Q: What does HSE06 (relaxed in HSE06) give for a single water molecule introduced into a-InGaZnO4 (remaining whole or reacting to form two -OH groups) (at a site beside a void where it rests at charge 0 as two hydroxyls, with O bonded to Ga at 1.87 Å, In at 2.23 Å, and O bonded to Zn at 1.99 Å, In at 2.12 Å) (remark: a learned potential made the glass; not checked against measurements, and a related check on crystals missed; one site in one model)?
A: The energy as two hydroxyls less that as the whole molecule is -0.21 eV.

Task: estimate the HISS result for one added water molecule (whole or as two hydroxyls) in amorphous Ga-Zn oxide (Ga:Zn = 1:5) (at a site beside a void where it rests at charge 0 as two hydroxyls, with O bonded to Zn at 1.95 Å, Zn at 1.96 Å, and O bonded to Zn at 2.02 Å, Ga at 2.05 Å, Zn at 2.06 Å) (remark: a learned potential made the glass; not checked against measurements, and a related check on crystals missed; one site in one model).
Answer: energy as two hydroxyls less that as the whole molecule -1.23 eV

Q: What does r²SCAN give for one extra H2O molecule (intact or dissociated into two OH groups) in amorphous In-Ga-Zn-O (In:Ga:Zn = 3:1:2) (at a site beside a void where it rests at charge 0 as two hydroxyls, with O bonded to Zn at 1.90 Å, Zn at 1.96 Å, and O bonded to Zn at 1.93 Å, Zn at 2.04 Å, Zn at 2.13 Å) (remark: a learned potential made the glass; not checked against measurements, and a related check on crystals missed; one site in one model; includes a lasting rearrangement of the glass)?
A: The energy as two hydroxyls less that as the whole molecule is -1.20 eV.